{"formula": "hexagonal Mg3Sc", "sg": "No. 194", "xc": "PET-MAD-S 1.6 (machine-learned potential)", "energy of mixing from Sc and Mg in the P63/mmc structure [meV/atom]": -33.67}
{"formula": "orthorhombic MgSc3", "sg": "No. 44", "xc": "MACE-MPA-0 (machine-learned potential)", "energy of mixing from Sc and Mg in the P63/mmc structure [meV/atom]": 31.05}
{"formula": "hexagonal MgSc7", "sg": "No. 187", "xc": "LDA", "energy of mixing from Sc and Mg in the P63/mmc structure [meV/atom]": 27.76}
{"formula": "tetragonal MgSc", "sg": "No. 123", "xc": "WC", "remark": "doubtful: it includes the strain energy of another functional's geometry", "energy of mixing from Sc and Mg in the P63/mmc structure [meV/atom]": -27.52}